Simulation summary

Crystal & Symmetry & System & Functional & Remark & Surface energy γ [J m-2] \\
\hline
Ga4AlPAs4 & I-4m2 & (100) surface, 8.0 Å film & DFT-LDA & doubtful: it includes the strain energy of another functional's geometry & 0.84 \\
ordered Hf$_{0.5}$Zr$_{0.5}$C & No. 166 & (10$\bar{1}$0) facet, d$_{slab}$ = 5.7 Å & DFT (r2SCAN) & - & 3.96 \\
In$_2$MoO$_6$ & No. 136 & (001) facet, d$_{slab}$ = 19.3 Å & DFT (PBE) & - & 1.07 \\
B1 ZnO & - & (001) facet, d$_{slab}$ = 12.8 Å & DFT (PBEsol) & - & 0.75 \\
NaScZn$_4$N$_4$ & No. 10 & (100) facet, d$_{slab}$ = 11.5 Å & DFT (PBE) & doubtful: it includes the strain energy of another functional's geometry & 0.78 \\
marcasite-type RuAs2 & Pnnm & (100) surface, 10.9 Å film & DFT (PBE) & - & 1.93 \\
TiPdSi$_2$ & No. 31 & (100) facet, d$_{slab}$ = 5.9 Å & WC & doubtful: it includes the strain energy of another functional's geometry & 1.36 \\
Fe$_2$CoNi & No. 119 & (100) facet, d$_{slab}$ = 5.2 Å & DFT (PBEsol) & - & 2.78 \\
ilmenite-type ZnSnO$_3$ & - & (0001) facet, d$_{slab}$ = 14.3 Å & PET-OMat-S (machine-learned potential) & - & 0.35 \\
Pb$_6$S$_3$SeTe$_2$ & No. 10 & (110) facet, d$_{slab}$ = 3.8 Å & DFT (PBE) & - & 0.38 \\
Mo$_3$CP$_2$ & No. 155 & (10$\bar{1}$0) facet, d$_{slab}$ = 6.2 Å & DFT (PBEsol) & - & 2.51 \\
Al2NP & R3m & (11-20) surface, 8.6 Å film & DFT (PBE) & doubtful: it includes the strain energy of another functional's geometry & 0.39 \\
TiTaO4 & Cmmm & (010) surface, 13.5 Å film & r2SCAN+rVV10 & doubtful: it includes the strain energy of another functional's geometry & 0.81 \\
CsYAg$_8$ & No. 12 & (010) facet, d$_{slab}$ = 7.1 Å & DFT (PBE) & - & 0.51 \\
FePt$_2$Ni & No. 47 & (110) facet, d$_{slab}$ = 8.6 Å & EAM (force field) & - & 2.42 \\
GaAlInP3 & P3m1 & (11-20) surface, 9.9 Å film & r2SCAN+D3(BJ)-ATM & - & 0.94 \\
L11 PtCu & - & (11$\bar{2}$0) facet, d$_{slab}$ = 5.5 Å & DFT (PBE) & - & 1.88 \\
wurtzite GaN & - & (10$\bar{1}$0) facet, d$_{slab}$ = 8.3 Å & revPBE+D3(BJ) & doubtful: it includes the strain energy of another functional's geometry & 2.25 \\
YSc$_4$N$_5$ & No. 12 & (100) facet, d$_{slab}$ = 9.3 Å & MACE-MPA-0 (machine-learned potential) & - & 2.55 \\
VMoN2 & P-3m1 & (10-10) surface, 7.2 Å film & DFT (r2SCAN) & - & 2.36 \\
ordered Mg$_{0.25}$Cd$_{0.75}$ & No. 221 & (111) facet, d$_{slab}$ = 7.7 Å & DFT (PBE) & - & 0.43 \\
Mn$_2$CoNi & No. 123 & (110) facet, d$_{slab}$ = 8.1 Å & MACE-MPA-0 (machine-learned potential) & - & 1.87 \\
Pb$_2$CGe & No. 160 & (11$\bar{2}$0) facet, d$_{slab}$ = 8.2 Å & DFT (PBEsol) & doubtful: it includes the strain energy of another functional's geometry & 0.04 \\
HfZrCN & No. 160 & (11$\bar{2}$0) facet, d$_{slab}$ = 8.1 Å & MACE-MPA-0 (machine-learned potential) & - & 2.87 \\